compound; space group; system; method; remark; work function [eV]
CoSi2; Fm-3m, #225; self-supporting film (orientation (100), thickness 0.71 nm), 5-layer slab, Si-terminated on both sides; RPBE on rescaled r2SCAN geometries; this method missed its lab check on elements' work functions; 4.79